Computed values

crystal, system, theory, remark, (+2/0) charge-transition level measured from the valence-band top of bixbyite In2O3 [eV], (0/-1) charge-transition level measured from the valence-band top of bixbyite In2O3 [eV]
N substituting for O close to the interface between amorphous Al2O3 and bixbyite In2O3(001), 7.2 Å into the bixbyite In2O3 from interface 1, TASK, one site in one model; the same calculation in HSE06 missed its lab check, 0.68, 1.34